Simulation summary

gold tin telluride (AuSnTe) [P2$_1$3, no. 198] / r²SCAN+rVV10 / unscreened plasma energy of free electrons 3.08 eV / lowest plasmon 14.77 eV / sunlight absorbed by an opaque piece 42 % / daylight through a 10 nm film 16 % / mean interband ε2 from 800 to 2500 nm 38
Ti2Au8Zn [C2/m] / r2SCAN / unscreened plasma energy of free electrons 3.44 eV / least unscreened plasma energy over polarisations 2.99 eV / lowest plasmon 11.27 eV / sunlight absorbed by an opaque piece 43 % / daylight through a 10 nm film 21 % / width of hyperbolic range 0.00 eV
Rh$_5$Ir$_2$Pt$_5$ intermetallic [C2/m, no. 12] / r2SCAN / unscreened plasma energy of free electrons 6.87 eV / least unscreened plasma energy over polarisations 6.38 eV / plasmonic quality −ε1/ε2 at 633 nm 1.1 / sunlight absorbed by an opaque piece 18 % / daylight through a 10 nm film 12 % / width of hyperbolic range 0.00 eV
La5Ru2Sb [I4/mcm] / r2SCAN / unscreened plasma energy of free electrons 2.33 eV / least unscreened plasma energy over polarisations 2.16 eV / lowest plasmon 11.89 eV / sunlight absorbed by an opaque piece 43 % / daylight through a 10 nm film 22 % / width of hyperbolic range 0.00 eV
LiCu6Al6 [Immm] / r2SCAN / unscreened plasma energy of free electrons 5.13 eV / least unscreened plasma energy over polarisations 4.82 eV / lowest plasmon 15.83 eV / plasmonic quality −ε1/ε2 at 633 nm 0.59 / sunlight absorbed by an opaque piece 30 % / daylight through a 10 nm film 21 %
RbIBr$_3$ [Pmmn, no. 59] / r²SCAN+rVV10 / unscreened plasma energy of free electrons 3.18 eV / least unscreened plasma energy over polarisations 0.04 eV / lowest plasmon 3.46 eV / interband onset 6.97 eV / width of clear window above plasmon 3.51 eV / sunlight absorbed by an opaque piece 56 %
MnFe$_3$Co$_4$ intermetallic [P4/mmm, no. 123] / r2SCAN / unscreened plasma energy of free electrons 5.50 eV / least unscreened plasma energy over polarisations 5.43 eV / lowest plasmon 8.92 eV / sunlight absorbed by an opaque piece 41 % / daylight through a 10 nm film 20 % / width of hyperbolic range 0.00 eV
SrPdAuGa$_2$ intermetallic [I-4m2, no. 119] / r2SCAN / unscreened plasma energy of free electrons 5.43 eV / least unscreened plasma energy over polarisations 5.15 eV / lowest plasmon 11.49 eV / plasmonic quality −ε1/ε2 at 633 nm 0.97 / sunlight absorbed by an opaque piece 29 % / daylight through a 10 nm film 39 %
SrPd2Zn3 [P6/mmm] / r2SCAN / unscreened plasma energy of free electrons 6.20 eV / least unscreened plasma energy over polarisations 5.17 eV / lowest plasmon 11.66 eV / plasmonic quality −ε1/ε2 at 633 nm 1.3 / sunlight absorbed by an opaque piece 30 % / daylight through a 10 nm film 46 %
Mn$_2$RuIr intermetallic [P4/mmm, no. 123] / r2SCAN / unscreened plasma energy of free electrons 5.61 eV / least unscreened plasma energy over polarisations 4.50 eV / sunlight absorbed by an opaque piece 35 % / daylight through a 10 nm film 8 % / width of hyperbolic range 0.00 eV / mean interband ε2 from 800 to 2500 nm 33
orthorhombic VNbHf2Ge2 [Immm, #71] / r2SCAN / unscreened plasma energy of free electrons 4.08 eV / least unscreened plasma energy over polarisations 3.45 eV / lowest plasmon 19.44 eV / plasmonic quality −ε1/ε2 at 633 nm 0.03 / sunlight absorbed by an opaque piece 43 % / daylight through a 10 nm film 22 %
RhPt$_2$ intermetallic [Cmcm, no. 63] / r2SCAN / unscreened plasma energy of free electrons 7.52 eV / least unscreened plasma energy over polarisations 7.09 eV / plasmonic quality −ε1/ε2 at 633 nm 0.90 / sunlight absorbed by an opaque piece 21 % / daylight through a 10 nm film 14 % / width of hyperbolic range 0.00 eV
IrPd2In3 [Cmmm] / r2SCAN / unscreened plasma energy of free electrons 5.24 eV / least unscreened plasma energy over polarisations 4.82 eV / lowest plasmon 11.66 eV / plasmonic quality −ε1/ε2 at 633 nm 0.18 / sunlight absorbed by an opaque piece 38 % / daylight through a 10 nm film 43 %
platinum arsenide (Pt$_2$As) [P6$_3$/mmc, no. 194] / r2SCAN / unscreened plasma energy of free electrons 5.05 eV / least unscreened plasma energy over polarisations 4.88 eV / lowest plasmon 15.53 eV / plasmonic quality −ε1/ε2 at 633 nm 0.27 / sunlight absorbed by an opaque piece 37 % / daylight through a 10 nm film 22 %
YSc$_2$Zn$_3$ intermetallic [P4/mmm, no. 123] / r2SCAN / unscreened plasma energy of free electrons 4.23 eV / least unscreened plasma energy over polarisations 3.76 eV / lowest plasmon 13.18 eV / sunlight absorbed by an opaque piece 48 % / daylight through a 10 nm film 28 % / width of hyperbolic range 0.00 eV
NbPd$_6$Cu intermetallic [P4/mmm, no. 123] / r2SCAN / unscreened plasma energy of free electrons 3.98 eV / lowest plasmon 8.85 eV / sunlight absorbed by an opaque piece 36 % / daylight through a 10 nm film 10 % / width of hyperbolic range 0.00 eV / mean interband ε2 from 800 to 2500 nm 39
Y$_2$ScGa$_2$ intermetallic [P4/mbm, no. 127] / r2SCAN / unscreened plasma energy of free electrons 2.01 eV / least unscreened plasma energy over polarisations 1.63 eV / lowest plasmon 13.55 eV / plasmonic quality −ε1/ε2 at 633 nm 0.49 / sunlight absorbed by an opaque piece 45 % / daylight through a 10 nm film 45 %
La2Ag3Ga4Al [P-4m2] / r2SCAN / unscreened plasma energy of free electrons 4.66 eV / least unscreened plasma energy over polarisations 3.59 eV / lowest plasmon 12.84 eV / plasmonic quality −ε1/ε2 at 633 nm 0.31 / sunlight absorbed by an opaque piece 40 % / daylight through a 10 nm film 28 %
Sc5NS4 [I4/m] / r2SCAN / unscreened plasma energy of free electrons 4.30 eV / least unscreened plasma energy over polarisations 3.79 eV / lowest plasmon 11.97 eV / plasmonic quality −ε1/ε2 at 633 nm 0.82 / sunlight absorbed by an opaque piece 44 % / daylight through a 10 nm film 71 %
Sr$_3$Al$_4$ intermetallic [Cmcm, no. 63] / r2SCAN / unscreened plasma energy of free electrons 2.63 eV / least unscreened plasma energy over polarisations 1.29 eV / lowest plasmon 11.12 eV / plasmonic quality −ε1/ε2 at 633 nm 0.40 / sunlight absorbed by an opaque piece 41 % / daylight through a 10 nm film 31 %
LaCuSbO [P4/nmm, no. 129] / r2SCAN / unscreened plasma energy of free electrons 3.47 eV / least unscreened plasma energy over polarisations 1.36 eV / lowest plasmon 1.78 eV / width of clear window above plasmon 0.50 eV / sunlight absorbed by an opaque piece 59 % / daylight through a 10 nm film 72 %
ordered Rb$_{0.5}$K$_{0.5}$InPb [P4mm, no. 99] / r2SCAN / unscreened plasma energy of free electrons 3.35 eV / least unscreened plasma energy over polarisations 0.77 eV / lowest plasmon 9.33 eV / sunlight absorbed by an opaque piece 51 % / daylight through a 10 nm film 33 % / width of hyperbolic range 0.51 eV
cobalt palladium sulfide (Co$_5$PdS$_8$) [F-43m, no. 216] / r2SCAN / unscreened plasma energy of free electrons 1.42 eV / lowest plasmon 22.13 eV / sunlight absorbed by an opaque piece 54 % / daylight through a 10 nm film 31 % / mean interband ε2 from 800 to 2500 nm 25
TiPt$_3$ intermetallic [Pmmn, no. 59] / r2SCAN / unscreened plasma energy of free electrons 3.14 eV / least unscreened plasma energy over polarisations 2.91 eV / sunlight absorbed by an opaque piece 40 % / daylight through a 10 nm film 12 % / width of hyperbolic range 0.00 eV / mean interband ε2 from 800 to 2500 nm 42